compound  symmetry  system  method  mass-weighted displacement ΔQ between charge states +3 and +2 [amu^½ Å]  max. atomic displacement, +3/+2 [Å]
beta-Si3N4  P63/m  interstitial C, net spin 1 μB at charge +3 and 0 μB at charge +2, in a metastable form at charge +2  HISS  1.55  0.22